First-principles data

Task: estimate the LDA result for Al$_3$NP$_2$ (P3m1) (+3% biaxial strain parallel to (0001), zero out-of-plane strain).
Answer: E$_{strain}$ 20.88 meV/atom and half-trace of the in-plane stress tensor (compression negative) 6.388 GPa

Task: estimate the PBEsol+U result for Pb2HfTiO6 (P4mm) (remark: without LO-TO splitting).
Answer: highest-frequency Γ mode without LO–TO splitting 771 cm^-1

Q: What does EAM (force field) give for L10 AgAu (uniaxially strained by +1% along [100])?
A: The E$_{strain}$ is 0.553 meV/atom and the uniaxial stress (+ tensile, − compressive) is 1.034 GPa.

Q: What does PBEsol give for PtNiGe$_2$ (Pmn2$_1$) (uniaxially strained by -2% along [010])?
A: The average volume per atom is 15 Å³/atom.